Task: estimate the r2SCAN on r2SCAN+rVV10 geometries result for a surface Al atom (bonded to 3 N, and to F of the adsorbate; 0.1 Å above the adsorbate-free surface's top heavy atom; Al-N 1.88 to 1.92 Å, Al-adsorbate F 1.68 Å; one of 2 alike) beside reacted SF6 (split into F3S (on N) and 3 × F (on Al)) on pristine AlN (10-10) facet (coverage 1.08 per nm²) (remark: other products may be lower).
Answer: ground-state partial charge on Al from Bader analysis 2.44 e, QTAIM charge of Al in the presence of the core hole, including the hole's charge 2.78 e and peak-to-peak variation of the initial-state aluminum 2p3/2 shift among like atoms 0.11 eV

Q: What does r2SCAN on r2SCAN+rVV10 geometries give for a surface Al atom (bonded to 6 O; 1.0 Å below the surface's top heavy atom; one of 7 alike) of bare α-Al2O3(0001)?
A: The ground-state partial charge on Al from Bader analysis is 2.50 e and the QTAIM charge of Al in the presence of the core hole, including the hole's charge is 2.99 e.